r2SCAN run on TiW2CrCo8 (space group P3m1) finished: calculated band gap = 0.00 eV
r2SCAN run on Zr₅Se₄ (space group I4/m, no. 87), -1% strain applied along the [110] axis finished: c-axis length = 3.671 Å, volumetric mass density = 6.429 g/cm³, mean nearest-neighbor separation = 2.775 Å, min. Se–1NN distance = 2.758 Å, longest Se bond length in the first coordination shell = 2.880 Å, avg. transverse strain ε_T = 0.332 %
MACE-MPA-0 (machine-learned potential) run on YZrPt₆ (space group P4/mmm, no. 123) finished: lowest zone-centre optic mode frequency (negative when imaginary) = 82.24 1/cm
PBEsol run on SnTiVN4 (space group Cmc21) finished: E_form = -0.64 eV per atom